Computed values

crystal & space group & functional & remark & net moment [μB per atom] \\
\hline
Sr$_{2}$Ti$_{2}$AsF$_{5}$ & R$\bar{3}$m, no. 166 & r2SCAN+U & - & 0.00 \\
KMnAs & P4/nmm, no. 129 & DFT-r2SCAN & - & 0.00 \\
CsW$_{2}$O$_{2}$N$_{3}$ & P321, no. 150 & HSEsol & - & 0.00 \\
RbCd$_{2}$MnO$_{4}$(OH)$_{4}$ & P$\bar{1}$, no. 2 & DFT-r2SCAN & - & 0.00 \\
ordered Mg$_{0.8}$Hg$_{0.2}$O & P2$_{1}$/m, no. 11 & r2SCAN+rVV10 & - & 0.00 \\
CrNiSi$_{2}$ & P4/mmm, no. 123 & DFT-r2SCAN & the magnetic order is undecided & 0.43 \\
MoPNSe$_{3}$ & Pmma, no. 51 & r2SCAN+rVV10 & - & 0.00 \\
Ni$_{2}$Al$_{2}$Si & P$\bar{3}$m1, no. 164 & DFT-r2SCAN & - & 0.00 \\
GdZrO4 & P-1 & DFT-r2SCAN & the magnetic order is undecided & 0.58 \\
D022 WNi$_{3}$ & - & DFT-r2SCAN & - & 0.00 \\
Li$_{2}$PtCu & Fm$\bar{3}$m, no. 225 & DFT-r2SCAN & - & 0.00 \\
trirutile-type nickel(II) antimonate & - & r2SCAN+U & - & 0.00 \\
CaW4O12 & Im-3m & DFT-r2SCAN & - & 0.00 \\
Ag$_{2}$Be$_{2}$SnS$_{5}$ & P2$_{1}$/c, no. 14 & r2SCAN+rVV10 & - & 0.00 \\
Mg$_{3}$HfO$_{5}$ & C2/m, no. 12 & DFT-r2SCAN & - & 0.00 \\
MnMoO4 & I41md & r2SCAN+U & - & 0.83 \\